Compound, Space group, System, Functional, Remark, Result
zero-bias junction of FE HfO₂(001) (Pca2_1) with B-terminated TiB₂(0001) on both sides, -, "8-cation-layer monodomain film, abrupt interfaces, AlB₂-type TiB₂ electrodes strained to match, cubic fluorite as the polarization reference", RPBE on r²SCAN+rVV10 geometries, not checked against measurements, out-of-plane E-field in the film (negative if depolarizing) 2.8 MV/cm
the reaction CH2NH2* → CHNH2* + H* on Mo/N-terminated β-Mo2N(001), -, -, optB88-vdW//rev-vdW-DF2, not checked against measurements; the program warned about an electronic state, reaction energy for separately adsorbed reactants and products 0.18 eV
elemental tantalum, "Im3̄m, no. 229", chromium on the tantalum sublattice at the γ_us configuration for (110) slip by 1/2[11̄1], RPBE on r²SCAN geometries, not checked against measurements; this method finds another magnetic state, "ΔE_seg (site adjacent to the fault plane, nearest position, negative = segregation favored) 0.006 eV; minimum segregation energy among sites near the fault, negative if attractive -0.013 eV"
a-InGaZnO (In:Ga:Zn = 1:4:1), -, "In atom (neighbours O at 2.07, 2.08, 2.12, 2.20 and 2.31 Å; nearest metal Zn at 2.89 Å; 4.87 Å from the defect) at an O vacancy (charge +1; the missing O was bonded to 1 In and 2 Ga; nearest metals Ga at 1.7 Å, In at 2.2 Å, Ga at 2.7 Å, In at 3.4 Å and Ga at 3.4 Å)", HSE06 on r²SCAN geometries, a learned potential made the glass; this form is never the stable one in HSE06, atomic s spin population ρ_s in the PAW sphere 0.002 electrons; p component of the local spin magnetization in the PAW sphere 0.000 electrons; local d spin magnetization in the PAW sphere 0.000 electrons
clean TiN (100) facet, -, "reaction [C2F3O2]* + Ru(EtCp)2 → EtCp* + [C2F3O2]Ru(EtCp)* (Ru(EtCp)2 = bis(ethylcyclopentadienyl)ruthenium) at a full inhibitor layer of CF3COOH (bound by CF3COOH → C2O2F3* + ½ H2; 5.6 per nm²), 1.78 nm² surface unit cell, gas-phase pressure of 10 Pa", transition-state theory on r²SCAN+rVV10, "not checked against measurements; from a constrained structure, not a true saddle; the final products' energy is unknown; with estimated vibrations", "log10 of the net rate per site in s⁻¹ at 150 °C, for this reaction in the absence of competing ones -80.5; log10 of the net rate per site in s⁻¹ at 250 °C, for this reaction in the absence of competing ones -65.3; log10 of the net rate per site in s⁻¹ at 350 °C, for this reaction in the absence of competing ones -54.9"
V_O in TiN(001)/a-ZrO₂/TiN(001) with 5.2×10¹⁴ cm⁻² extra O, -, "within the amorphous ZrO₂ layer, d = 7.3 Å from the electrode's outermost plane, interface 2, 3 Zr neighbours, 8.6×10¹³ cm^-2", LAK, one site in one model; the defect moves or rebonds away from this site; includes another atom's leaving its site; only metastable here, charge state adopted at the electrode's Fermi energy 2 e; number of electrons transferred from the defect to the electrode (Bader) 0.70
Ta at the coincidence interface of Mo(110) with Ta-terminated WC-type TaN(0001), -, "substituting on the most open Mo site, one solute atom per 1.05 nm², matched at 15:14 surface cells, rotated by 0.4°, TaN strained by 1.4% and -0.7%", r2SCAN, "not checked against measurements; an idealized interface, with no sites tried inside the TaN", "ΔE_seg (bulk Mo substitutional reference, negative = exothermic segregation) 0.13 eV"
β-gallium sesquioxide, "C2/m, no. 12", "oxygen divacancy (v_O–v_O), 3-fold Ga-coordinated O site (mean distance 1.91 Å) and 3-fold Ga-coordinated O site (mean distance 1.87 Å), total magnetic moment 1 μB for q = +3 and 0 μB for q = +2, metastable configuration for q = +3", HISS, one charge is never the lowest (negative U); the pair isn't bound at some charges, generalised configuration coordinate offset ΔQ between the +3 and +2 charge states 4.83 amu^½ Å; ΔR_max between charge states +3 and +2 0.38 Å
"Si(100)-(2×1), with one Cl on each dimer atom", -, surface Si atom (bonded to Cl and 3 Si; 1.9 Å below the surface's top heavy atom; one of 8 alike), r²SCAN ΔSCF on r²SCAN+rVV10 geometries, -, Si 2p3/2 core-electron binding energy (CEBE) relative to vacuum after calibration to a single measured line 105.80 eV; binding energy offset of the silicon 2p3/2 photoemission peak from the substrate's own peak 0.87 eV; initial-state contribution to the substrate-referenced silicon 2p3/2 binding-energy shift 0.64 eV; final-state contribution to the Si 2p3/2 core-level shift relative to the substrate peak 0.23 eV
the gas-phase dissociation Al(nPr)Cl2⁺ → AlCl2 + nPr⁺ (rearranged), -, -, ωB97M-V//ωB97X-D3(BJ), not checked against measurements, ΔE_diss(0 K) 1.20 eV
gaseous HfF4(C2H4), -, name: (ethylene)tetrafluorohafnium, ωB97X-D3(BJ), -, zero-point vibrational energy 1.678 eV
MoO₂Cl₂* + AlH₃* → AlH₃Cl* + MoO₂Cl* on Mo(110), -, -, r²SCAN+rVV10//rev-vdW-DF2, "the same calculation in rev-vdW-DF2 missed its lab check; only an estimate, as no saddle converged", reaction barrier referenced to the separately adsorbed reactants 1.69 eV
single Ru adatom at an A-type step on Ru(0001), -, -, r²SCAN+rVV10, this method missed its lab check on barriers; the program warned about an electronic state; the slab's magnetism may be an artefact, "terrace hopping barrier, upper terrace 0.496 eV; additional step-edge barrier for hopping down, taken as descent saddle energy minus terrace saddle energy 0.573 eV; ΔE_ES for the exchange mechanism, E_TS(descent) − E_TS(terrace) 0.113 eV"
alpha-quartz silicon(IV) oxide, "P3₂21, no. 154", sodium interstitial, HSE06, a lower state may be missing; this method missed its lab check on levels, FWHM at 300 K of the luminescence from hole capture by a centre of charge 0 1.14 eV
Zr₄Al₃, "P6/mmm, no. 191", -, RPBE//rev-vdW-DF2, -, enthalpy of formation at 298 K (harmonic approximation) -0.460 eV/atom
IrCp(CO) adsorbed on Si-terminated IrSi(011) (axes b < a < c), -, -, rev-vdW-DF2, "this method missed its lab check; some starts fell apart, so it may be short-lived", "formation energy taking Ir(s), CH₄(g), H₂O(g) and H₂(g) as the reference states 6.46 eV"
HfO2, Pca21, "Al on Hf's site, charge 0, spin 1/2, about C1 symmetry, nucleus: Hf with 7 O at 2.01 to 2.44 Å, 2.44 Å from the atom with the most spin", PBEsol on HSE06 geometries, "a lower, rearranged state exists; the electron may be partly the host's own; the isotropic part lacks core polarization", Hf-177 isotropic HFCC -9.53 MHz; ¹⁷⁷Hf dipolar HFC A_dip (A∥ = A_iso + 2A_dip) -0.25 MHz
InGaZnO₄ in the amorphous phase, -, "O atom (of a hydroxyl; neighbours In at 2.12 Å (which has 6 O), In at 2.13 Å (6 O); H at 0.963 Å; 0.96 Å from the defect) at interstitial H (charge +1; as a hydroxyl; nearest metals In at 2.6 Å, In at 2.7 Å, Ga at 3.0 Å, Ga at 3.0 Å and Zn at 3.4 Å), 1 eV broadening, energies calibrated against the measured ZnO peak", r²SCAN with a full core hole, such values missed their lab check; a learned potential made the glass, "E_onset (O K-edge, σ = 0.25 Mb) 533.03 eV; absorption-weighted mean photon energy ⟨E⟩ at the O K edge from 528 to 548 eV 539.56 eV; O K-edge XAS peak position (1st of 3 peaks) 534.6 eV; absorption peak position E_peak at the O K edge (peak 2 of 3) 539.4 eV; O K-edge XANES peak position (peak 3 of 3) 545.3 eV"
the aqueous equilibrium [In(OH)2(H2O)4]⁺ ⇌ [In(OH)3(H2O)3] + H⁺, -, -, r²SCAN-D4/SMD//B3LYP-D4 with no outer waters and a literature proton hydration energy, the same calculation in ωB97M-V/SMD missed its lab check; the method's mean absolute error on like measurements is 4.0 log units, pK_a at 25 °C 7.3
wurtzite GaN with Zn on 12.5% of the cation sites and compensating vacancies on 4.17% of the N sites, -, "stress-free, one quasi-random Ga42Zn6N46 cell, uniform polarization reversal through the layered hexagonal structure", LDA, not checked against measurements, "ferroelectric switching energy barrier 408.8 meV per formula unit; ΔE between final and initial polarization states, E_final − E_initial, with dopants kept on their original sites 17.7 meV per formula unit"
clean (110)-oriented RuAl surface, -, "surface Al atom (bonded to 6 Ru and 3 Al, and to 2 O and Ru of the adsorbate; 0.1 Å below the adsorbate-free surface's top heavy atom; one of 2 alike) beside intact adsorbed RuO4, surface coverage 1.00 nm⁻²", r²SCAN+rVV10, "partly dissociated, with a bond stretched by over 18%; at best metastable, as a reacted form is lower", bond length between surface Al and adsorbate Ru 2.34 Å
"thermal ALD of Rh on Rh(111) from [RhCl(CO)2]2, then O2, then H2", -, "doses: 10 Pa for 2 s then 100 Pa for 10 s then 100 Pa for 10 s, with 5 s purges", a mean-field microkinetic model on r²SCAN+rVV10//rev-vdW-DF2 (worse than guessing on published processes), "this model missed its lab check; the model has no sink for the precursor's carbon, so any that stays limits growth; the slab's lower magnetic state isn't used", low-temperature edge of the ALD window for temperatures scanned from 50 to 400 °C 100 °C
gas-phase reaction CdCl2 → CdCl + Cl, -, -, ωB97M-V//PBE0-D3(BJ), -, "BDE_298 388.5 kJ/mol; Δ_rG (298 K, 1 bar) 348 kJ/mol; Δ_rG (500 K, 1 bar) 319 kJ/mol; Δ_rG (700 K, 1 bar) 290 kJ/mol"
Ti–O scission by 2 HF(aq) in the Ti(OH)₃-OTi(OH)₃ cluster representing TiO₂, -, "alternative to the lowest reaction path found, bond from metal to entering group formed first, 3 extra explicit waters, c(etchant) = 1 mol/L, etchant fragments already together", ωB97M-V/C-PCM//B3LYP-D4, "this method missed its lab check; the metal has fewer neighbors than in many solids, so may react far more easily than its film; the metal may hold too few waters; ωB97M-V's barriers on metals are below measured ones; forms with a further bridge, which can be much lower, were left out", Gibbs free energy of activation ΔG‡ at 25 °C for the greatest climb from the reactants or any previously reached minimum 62.4 kJ/mol
a 3-atom Al cluster on graphene, -, unreacted with the surface, PBEsol, the same calculation in r2SCAN+rVV10 missed its lab check, energy of the heaped or upright form less the flat-lying form 0.02 eV
a-Al₂O₃ (7.2 OH/nm²), -, "reaction [C4H10Si]H* + MoCl5 → [C4H10Si]MoCl4* + HCl at a full inhibitor layer of butylsilane (bound by SiH3(nBu) + H* → SiC4H11* + H2; 2.7 per nm²), less one molecule per cell,, 1.11 nm² surface unit cell, gas-phase pressure of 10 Pa", transition-state theory on r²SCAN+rVV10, not checked against measurements; one patch of a glass that a learned potential made; the slab has a lower form; with estimated vibrations, "log10 of the net rate per site in s⁻¹ at 250 °C, for this reaction in the absence of competing ones 0.7; log10 of the net rate per site in s⁻¹ at 400 °C, for this reaction in the absence of competing ones 0.4; log10 of the net rate per site in s⁻¹ at 550 °C, for this reaction in the absence of competing ones 0.3"
RhCl(PF₃)* → RhCl* + PF₃* reaction on silicon-terminated MnP-type RhSi(011) (axes b < a < c), -, -, r²SCAN+rVV10//rev-vdW-DF2, this method puts whole depositions too far uphill, reaction energy for separately adsorbed reactants and products 0.57 eV
an adlayer of atomic Si on Ni/Si-terminated NiSi(111), -, 1.16 nm² cell, rev-vdW-DF2, not checked against measurements; lies above a mixture of thinner and denser layers in rev-vdW-DF2, "integral formation energy per adsorbate at 3.5 nm⁻², SiH₄(g)/H₂(g) references -0.48 eV; integral formation energy per adsorbate at 5.2 nm⁻², SiH₄(g)/H₂(g) references -0.26 eV; integral formation energy per adsorbate at 7.8 nm⁻², SiH₄(g)/H₂(g) references -0.18 eV; integral formation energy per adsorbate at 10.4 nm⁻², SiH₄(g)/H₂(g) references -0.17 eV"
neutral Ar atom interacting with a neutral Sn atom in vacuum, -, "lowest-energy electronic solution found, vs. two non-interacting atoms", scalar-relativistic CCSD(T), not checked against measurements, interatomic potential energy U(r) at r = 0.25 Å 9403.1 eV; interatomic potential energy U(r) at r = 0.3 Å 6283.1 eV; interatomic potential energy U(r) at r = 0.35 Å 4255.8 eV; interatomic potential energy U(r) at r = 0.4 Å 2989.6 eV; interatomic potential energy U(r) at r = 0.45 Å 2173.1 eV; interatomic potential energy U(r) at r = 0.5 Å 1624.6 eV
Ir(111)-(2×2) with 0.25 ML of O in fcc sites, -, "reacted GeH4 (split into GeH2 (on Ir) and 2 × H (on Ir)), surface coverage 0.98 nm⁻²", r²SCAN on r²SCAN+rVV10 geometries, other products may be lower, Φ_(surface+adsorbate) 5.41 eV
"barium-doped Hf₀.₇₅Zr₀.₂₅O₂ in the polar Pca2_1 phase, Ba on 3.12% of cation sites with compensating V_O on 1.56% of O sites", -, "fully relaxed (zero stress), one Hf₂₃Zr₈BaO₆₃ SQS realization, single ferroelectric domain, Voigt axes 1 ∥ long lattice vector and 3 ∥ P counted from fluorite", HSE06, not checked against measurements, "33 component of the piezoelectric strain tensor d -1.6 pm/V; 31 component of the piezoelectric strain tensor d -4.1 pm/V; 32 component of the piezoelectric strain tensor d -2.5 pm/V; 15 component of the piezoelectric strain tensor d -4.2 pm/V; 24 component of the piezoelectric strain tensor d 5.1 pm/V; piezoelectric strain coefficient d33,f of a laterally clamped film, along c -3.46 pm/V"
rhombohedral barium metatitanate, -, aluminum interstitial, r²SCAN with HSE06 band edges, a lower state may be missing; such peaks were too low in GaN, emission peak energy for radiative hole capture in charge state +2 2.54 eV